DFT results

| Formula | Functional | Remark | Result |
|---|---|---|---|
| Σ5 (430)/(100)[001] asymmetric tilt grain boundary in rock-salt MgO | DFT-PBEsol | not checked against measurements | specific grain boundary energy 1.724 J/m² |
| asymmetric 45.0° grain boundary (4 -4 1)/(-1 -14 10) (Σ99) in CsCl-type RuAl | RPBE | not checked against measurements | interfacial energy of the grain boundary 1.59 J/m² |
| (30-35) twin boundary in WC-type MoP | DFT-PBEsol | not checked against measurements | specific grain boundary energy 1.422 J/m² |
| Σ3 (111)[1-10] symmetric tilt grain boundary in bcc Nb | DFT (r2SCAN) | this method missed its lab check; a lower structure of the clean boundary exists | interfacial energy of the grain boundary 1.384 J/m²; excess volume per unit area 0.11 Å |
| Σ61 (954)[-111] symmetric tilt grain boundary in fcc Rh | DFT-PBEsol | the same calculation in r2SCAN missed its lab check | specific grain boundary energy 1.508 J/m² |
| Σ33 (714)[11-2] STGB in CsCl-type NiAl | DFT-PBEsol | not checked against measurements | specific grain boundary energy 1.261 J/m² |
| Σ5 (210)[001] symmetric tilt grain boundary in L12 Al3Sc | DFT (r2SCAN) | not checked against measurements | interfacial energy of the grain boundary 0.9 J/m²; excess volume per unit area 0.41 Å |
| Σ3 [1-10]((44-5)/(-2-27)) asymmetric tilt GB of fcc Al | RPBE | the same calculation in r2SCAN missed its lab check | specific grain boundary energy 0.375 J/m² |
| the Σ89 (994)[1-10] symmetric tilt grain boundary in bcc Ta | RPBE | the same calculation in r2SCAN missed its lab check; may depend on the cell's size | specific grain boundary energy 1.269 J/m² |
| (130) twin plane in monoclinic HfO2 | DFT-PBEsol | not checked against measurements; a lower structure may exist | specific grain boundary energy 1.329 J/m² |
| Σ5 (210)[001] symmetric tilt grain boundary in β-Sn | RPBE | the same calculation in r2SCAN missed its lab check; sensitive to the k-points | specific grain boundary energy 0.106 J/m² |
| Σ77 (645)[11-2] symmetric tilt grain boundary in diamond-cubic Si | DFT-PBEsol | not checked against measurements; may depend on the cell's size | specific grain boundary energy 0.714 J/m² |
| Σ13 [001] STGB on the (510) plane in BCC Fe | DFT (r2SCAN) | this method missed its lab check; r2SCAN probably overstates its magnetism | specific grain boundary energy 1.261 J/m²; excess volume per unit area 0.29 Å |
| (55-1)/(117)[1-10] asymmetric tilt CSL boundary (Σ = 3) in B1-phase HfN | RPBE | not checked against measurements | specific grain boundary energy 0.965 J/m² |
| the Σ21 (541)[-111] symmetric tilt grain boundary in fcc Cu | DFT-PBEsol | the same calculation in r2SCAN missed its lab check | specific grain boundary energy 0.896 J/m² |
| asymmetric 27.8° grain boundary (2 -8 7)/(-10 4 1) (Σ13) in fluorite CoSi2 | RPBE | not checked against measurements; a lower structure may exist | interfacial energy of the grain boundary 1.13 J/m² |